Simulation summary

Task: estimate the r²SCAN+U+rVV10 result for Rb3VCl6 (space group C2/c, #15).
Answer: enthalpy of formation -2.01 eV atom⁻¹

Task: estimate the r2SCAN meta-GGA result for Mg2Ru5AlB2 (space group P4/mbm, #127).
Answer: enthalpy of formation -0.29 eV atom⁻¹

Q: What does r2SCAN meta-GGA give for MnPtZn2 (space group I4/mmm, #139)?
A: The enthalpy of formation is -0.50 eV atom⁻¹.

Task: estimate the r²SCAN+U result for BaNiF5 (space group P212121, #19).
Answer: enthalpy of formation -2.96 eV atom⁻¹

Task: estimate the r2SCAN meta-GGA result for Sr8Ga2P (space group C2/m, #12).
Answer: enthalpy of formation -0.42 eV atom⁻¹

Q: What does r2SCAN meta-GGA give for Mg14MnGa (space group Amm2, #38)?
A: The enthalpy of formation is 0.01 eV atom⁻¹.

Q: What does r2SCAN meta-GGA give for Ag5CuF8 (space group I-4, #82)?
A: The enthalpy of formation is -1.34 eV atom⁻¹.

Task: estimate the r2SCAN meta-GGA result for LaPd4Al6 (space group P-6m2, #187).
Answer: enthalpy of formation -0.82 eV atom⁻¹

Task: estimate the r2SCAN meta-GGA result for RaTc2O8 (space group C2/m, #12).
Answer: enthalpy of formation -1.97 eV atom⁻¹

As measured, KCN (Fm-3m) has a formation enthalpy of -113 kJ/mol (298 K).
Task: estimate the r2SCAN meta-GGA result for KCN (space group R3m, #160).
Answer: enthalpy of formation -0.35 eV atom⁻¹

Q: What does r2SCAN meta-GGA give for Cr21Fe2C6 (space group Fm-3m, #225)?
A: The enthalpy of formation is 0.12 eV atom⁻¹.

Q: What does r2SCAN meta-GGA give for K2PbIn2O6 (space group C2/m)?
A: The enthalpy of formation is -1.62 eV atom⁻¹.